DFT results

With r2SCAN with HSE06 band edges, we obtain for the P$_{Si}$ defect in tetragonal barium magnesium disilicate (Δμ at the growth limit of lowest defect ΔH$_f$) (remark: further charges may be stable) a formation energy with Fermi level at valence band top (charge +1) of -3.19 eV and a formation energy with Fermi level at valence band top (charge -1) of 7.27 eV.
Calculations on the V$_{Sc}$ defect in monoclinic Al$_3$ScN$_4$ [Cm] (Δμ at the growth limit of lowest defect ΔH$_f$) with r2SCAN with HSE06 band edges (remark: further charges may be stable) yield a formation energy with Fermi level at valence band top (charge -3) of 14.03 eV.
With HSE, we obtain for the (001) surface of monoclinic InVO4 [C2/m] (ending in 2 O over In, from the bulk band edges) an ionization potential of 8.46 eV.
Calculations on a (01$\bar{1}$2)-oriented surface of rhombohedral manganese phosphorus triselenide (MnPSe$_3$) [R$\bar{3}$] (outermost layer a half-occupied layer of Se, subsurface Mn, 2 Se and P) with r2SCAN+rVV10 yield a tensile surface stress averaged over directions of 0.3 N/m.
Calculations on the Sn$_{In}$ defect in orthorhombic GaInN$_2$ [Pmc2$_1$] with HSE yield a transition level above valence band (+1/0) of 1.57 eV and a transition level below conduction band (+1/0) of 0.01 eV.
With HSE, we obtain for the (101) surface of La3Gd5O12 [I212121] (ending in O over GdO, La2O2, GdO, O and LaO2, from the bulk band edges) an electron affinity of 0.17 eV.
Calculations on the Ge$_{P}$ defect in rhombohedral Cd$_3$Ag$_2$P$_{10}$ [R3m] (3a site at (0, 0, 0.53)) with r2SCAN with HSE06 band edges yield a zero phonon line (electron capture at charge 0) of 0.97 eV, a relaxation energy (electron capture at charge 0) of 0.17 eV, a mean phonon energy (electron capture at charge 0) of 35 meV, a lower bound on the Huang Rhys factor (electron capture at charge 0) of 4.7, a classical barrier to nonradiative capture (electron capture at charge 0) of 0.98 eV and an emission peak if radiative (electron capture at charge 0) of 0.80 eV.
Experiment gives CoO (NaCl structure, Fm-3m) a density of 6.438 g/cm³. Calculations on wurtzite cobalt(II) oxide [P6$_3$mc] with r2SCAN+U yield an energy above hull of 0.0 meV/atom and a density of 5.21 g/cm³.
With r²SCAN, we obtain for electron self-trapping in wurtzite-derived cadmium germanium nitride (remark: no self-trapped carrier was found) a trapping energy of 0.00 eV.
Calculations on orthorhombic DyCs$_2$Cl$_5$ (100) [Pnma] (outermost layer 2 Cl, subsurface Cs, Cl, Dy and Cs) with r2SCAN+rVV10 (remark: 4f levels left out) yield a filled surface states above valence top of 0.27 eV and a tensile surface stress averaged over directions of 0.0 N/m.
Calculations on the Mg$_{Y}$ defect in orthorhombic Y$_4$N$_2$S$_3$ [Pnnm] (Wyckoff position 4g (0.21, 0.44, 0)) with HSE (remark: further charges may be stable) yield a transition level above valence band (+2/+1) of 0.98 eV, a transition level below conduction band (+2/+1) of 1.15 eV, a transition level above valence band (+1/-1) of 1.01 eV and a transition level below conduction band (+1/-1) of 1.11 eV.
Calculations on the N$_{O}$–S$_{O}$ center in baddeleyite-type hafnia with r²SCAN (remark: N_O–S_O(+5) may not be converged; a level of N_O–S_O may be missing) yield a metastable transition level above valence band (+5/+4) of 0.87 eV.
Calculations on the (001) surface of C12H22CaO14 [C2] (ending in H over O, from the bulk band edges) with HSE yield an electron affinity of 0.33 eV.
With r2SCAN+rVV10, we obtain for the (100) surface of BiSb3S6 [P21/m] (ending in Sb over 2 S, Sb and S) a tensile surface stress averaged over directions of 0.6 N/m.
Calculations on the O$_{N}$–P$_{N}$ center in gallium nitride (GaN) with HSE yield a binding energy (positive if they attract) (Fermi level at the valence band's top) of -0.11 eV, a binding energy (positive if they attract) (Fermi level at mid-gap) of 0.06 eV, a binding energy (positive if they attract) (Fermi level at the conduction band's bottom) of 0.06 eV and a binding energy (positive if they attract) (between neutral defects) of 0.06 eV.
Calculations on Se vacancy in Mg2HgSe3 [Cc] (site 4a at 0.37 0.09 0.12) with r2SCAN+rVV10 with HSE06 band edges yield a transition level above valence band (+2/0) of 1.06 eV, a transition level below conduction band (+2/0) of 1.14 eV, a transition level above valence band (0/-2) of 2.00 eV and a transition level below conduction band (0/-2) of 0.20 eV.